Calculated properties

## La₂Cu₂O₅ (space group C2/m), at 300 K
r²SCAN results
phonon frequency below which 50% of the heat is carried for a grain size of 100 nm: 79 cm⁻¹
phonon frequency below which 90% of the heat is carried for a grain size of 100 nm: 291 cm⁻¹

## AgBiZrS₄ (space group Imma), at 300 K
r²SCAN results
phonon frequency below which 50% of the heat is carried for a grain size of 100 nm: 35 cm⁻¹
phonon frequency below which 90% of the heat is carried for a grain size of 100 nm: 163 cm⁻¹

## tetragonal MgH₂, at 600 K
r²SCAN results
phonon frequency below which 50% of the heat is carried for a grain size of 100 nm: 174 cm⁻¹
phonon frequency below which 90% of the heat is carried for a grain size of 100 nm: 562 cm⁻¹

## Ag₂FeGeSe₄ (space group Pmn2₁), at 300 K
r²SCAN results
phonon frequency below which 50% of the heat is carried for a grain size of 100 nm: 27 cm⁻¹
phonon frequency below which 90% of the heat is carried for a grain size of 100 nm: 92 cm⁻¹

## Er₃GaS₆ (space group Cmc2₁), at 600 K
r²SCAN results
phonon frequency below which 50% of the heat is carried for a grain size of 100 nm: 43 cm⁻¹
phonon frequency below which 90% of the heat is carried for a grain size of 100 nm: 112 cm⁻¹

## Ca₂LaTaO₆ (space group Pc), at 300 K
r²SCAN results
phonon frequency below which 50% of the heat is carried for a grain size of 100 nm: 49 cm⁻¹
phonon frequency below which 90% of the heat is carried for a grain size of 100 nm: 284 cm⁻¹

## Nd2CoMnO6 (space group P21/c), at 600 K
r²SCAN+U results
phonon frequency below which 50% of the heat is carried for a grain size of 100 nm: 68 cm⁻¹
phonon frequency below which 90% of the heat is carried for a grain size of 100 nm: 255 cm⁻¹

## Ba2IrNbO6 (space group Fm-3m), at 600 K
r²SCAN results
phonon frequency below which 50% of the heat is carried for a grain size of 100 nm: 88 cm⁻¹
phonon frequency below which 90% of the heat is carried for a grain size of 100 nm: 323 cm⁻¹